Simulation summary

Rb2Mg3GeP4 (C222), S replacing P, 1 of 16 replaced by mTASK => net magnetic moment of the simulation cell (spin only) 1 μB, highest spin moment of any atom 0.289 μB
SbTe (P-3m1), Re replacing Sb (site 2 of 3), 1 of 18 replaced by rev-vdW-DF2 (remark: doubtful) => net magnetic moment of the simulation cell (spin only) 0.341 μB, highest spin moment of any atom 0.157 μB
wolframite-type ScTaO4, C replacing O (next to 2 Sc and 1 Ta), 1 of 16 replaced by SOGGA => net magnetic moment of the simulation cell (spin only) 1.999 μB, highest spin moment of any atom 0.689 μB
In6GaAlN8 (Cm), neutral In vacancy (site 6 of 6), 32 atoms per supercell by r²SCAN => net magnetic moment of the simulation cell (spin only) 3 μB, highest spin moment of any atom 0.680 μB
Mg2CdZn3O6 (Pm), neutral Mg vacancy (site 1 of 2), 24-atom cell by r²SCAN => net magnetic moment of the simulation cell (spin only) 2 μB, highest spin moment of any atom 0.411 μB
BSeS (P-1), Sb substituting for Se, 1 in 12 by rVV10 => net magnetic moment of the simulation cell (spin only) 1 μB, highest spin moment of any atom 0.156 μB
ordered In0.4Al0.6N (R3m), neutral N vacancy (site 4 of 5), 40 atoms per supercell by r2SCAN+D3(BJ)-ATM (remark: doubtful) => net magnetic moment of the simulation cell (spin only) 0.500 μB, highest spin moment of any atom 0.018 μB
LaFe3B4O12 (R32), neutral B vacancy (site 2 of 2), 40 atoms per supercell by GGA-PBEsol (remark: not the ground state) => net magnetic moment of the simulation cell (spin only) 27 μB, highest spin moment of any atom 3.927 μB
CsScS2 (R3m), P substituting for S (site 2 of 2), 1 in 14 by v2-sregTM => net magnetic moment of the simulation cell (spin only) 0.999 μB, highest spin moment of any atom 0.280 μB
AgMnInTe3 (P1), I replacing Te (next to 1 Ag, 1 In and 2 Mn), 1 of 18 replaced by TASK => net magnetic moment of the simulation cell (spin only) 1 μB, highest spin moment of any atom 4.526 μB
SrLaFeSnO6 (Pc), neutral Fe vacancy, 40-atom cell by GGA-PBEsol (remark: not the ground state; doubtful: two programs disagree under PBEsol) => net magnetic moment of the simulation cell (spin only) 12 μB
orthorhombic V2O5 (Pmmn), Au replacing vanadium, 1 of 8 replaced by r2SCAN+rVV10 => net magnetic moment of the simulation cell (spin only) 2 μB, highest spin moment of any atom 1.034 μB
ilmenite-type LiNbO3 (R-3), Gd substituting for Nb, 1 in 8 by SOGGA => net magnetic moment of the simulation cell (spin only) 7 μB, highest spin moment of any atom 6.767 μB
AgAlGeO4 (I-4), Zn replacing Al, 1 of 5 replaced by r2SCAN+rVV10 => net magnetic moment of the simulation cell (spin only) 1 μB, highest spin moment of any atom 0.116 μB
RbAmCO5 (P63/mmc), neutral O vacancy (4-fold site), 48-atom cell by HSE => net magnetic moment of the simulation cell (spin only) 26 μB, highest spin moment of any atom 4.650 μB
Cd3ZnS3Te (Cm), Mn replacing Zn, 1 of 4 replaced by DFT-LDA => net magnetic moment of the simulation cell (spin only) 5 μB, highest spin moment of any atom 4.348 μB
Mg3Y2Si3N8 (Pm), neutral N vacancy (site 1 of 6), 32 atoms per supercell by r²SCAN => net magnetic moment of the simulation cell (spin only) 1 μB, highest spin moment of any atom 0.053 μB
Ba4SrAu (P2_1/m), Ga replacing Au, 1 of 4 replaced by r2SCAN+D3(BJ)-ATM (remark: doubtful: the moment doesn't fit the electron count, so bands are partly filled on this k-mesh) => net magnetic moment of the simulation cell (spin only) 1.655 μB, highest spin moment of any atom 0.145 μB
wolframite-type InNbO4, Re replacing Nb, 1 of 4 replaced by mTASK => net magnetic moment of the simulation cell (spin only) 2 μB, highest spin moment of any atom 1.796 μB
Be3ZnS3Se (R3m), Sb replacing Se, 1 of 4 replaced by r²SCAN (remark: doubtful: the moment doesn't fit the electron count, so bands are partly filled on this k-mesh) => net magnetic moment of the simulation cell (spin only) 0.555 μB, highest spin moment of any atom 0.152 μB
Mg3RuO6 (R-3), Fe substituting for Ru (site 2 of 2), 1 in 4 by HISS => net magnetic moment of the simulation cell (spin only) 8 μB, highest spin moment of any atom 3.003 μB
ordered Sn0.1Ge0.3Si0.6 (Cm), neutral Si vacancy (site 4 of 6), 30 atoms per supercell by WC (remark: doubtful) => net magnetic moment of the simulation cell (spin only) 0.456 μB, highest spin moment of any atom 0.030 μB
Li3SbS4 (I-42m), W substituting for Sb, 1 in 8 by r2SCAN+rVV10 => net magnetic moment of the simulation cell (spin only) 1 μB, highest spin moment of any atom 0.525 μB
Y3BiO7 (P-1), Hf replacing Bi (site 2 of 2), 1 of 4 replaced by r2SCAN+D3(BJ) => net magnetic moment of the simulation cell (spin only) 1 μB, highest spin moment of any atom 0.446 μB